According to BEEF-vdW on rescaled rev-vdW-DF2 geometries, a single As dopant replacing a host atom 2.3 Å under the Pt(111) surface (remark: the same calculation in rev-vdW-DF2 missed its lab check on pure metals) has a substitutional impurity formation energy (μ_As set by gaseous AsH3 minus 3/2 H2, μ_Pt by bulk solid Pt) of -1.21 eV and a solute segregation energy (zero at the corresponding site 4.6 Å deep, negative where this site is more stable) of -0.35 eV.

At the PBE0-D3(BJ) level, the gas-phase reaction TiCl3(StBu) → TiCl3(SH) + Me2C=CH2 (remark: not checked against measurements) shows a 298 K reaction enthalpy of 91.8 kJ mol⁻¹ and a reaction entropy change at 298 K, 1 bar of 190 J/(mol K).

According to r2SCAN meta-GGA, an O atom (bonded to 3 In; 3.81 Å from the defect) at interstitial H (charge +1; as a hydroxyl; nearest metals In at 2.6 Å, In at 2.7 Å, In at 2.8 Å, Ga at 3.0 Å and In at 3.2 Å) in amorphous In-Ga-Zn oxide (In:Ga:Zn = 10:1:1) (remark: such values missed their lab check; a learned potential made the glass) has a C_Q(¹⁷O) of 5.08 MHz and an electric-field-gradient (EFG) asymmetry η of 0.41.

At the r2SCAN meta-GGA level, an O atom (neighbours Ga at 1.89 Å (which has 4 O), In at 2.10 Å (4 O), In at 2.14 Å (3 O); 2.63 Å from the defect) at an O vacancy holding one H (charge 0; as H on metal; the missing O was bonded to 2 In and 1 Ga; nearest metals Ga at 1.6 Å, In at 2.3 Å, In at 3.2 Å, Ga at 3.3 Å and In at 3.6 Å) in reduced-density amorphous InGaZnO4 (ρ = 4.75 g cm⁻³) (remark: a learned potential made the glass; this form is never the stable one in HSE06) shows a s-like net spin within the atom's PAW radius of 0.012 electrons and a l = 1 projected spin population in the atom's PAW augmentation sphere of 0.058 electrons.